When interstitial Ta in Mg3CdTe4 in P-43m (an ordered alloy) is calculated with DD-RSH-CAM, the nearest-neighbour Ta–Te distance, charge state +3 is 2.96 angstrom, the nearest-neighbour Ta–Te distance, charge state +2 is 3.03 angstrom, the nearest-neighbour Ta–Cd distance, charge state +1 is 2.83 angstrom and the nearest-neighbour Ta–Te distance, charge state -1 is 2.82 angstrom.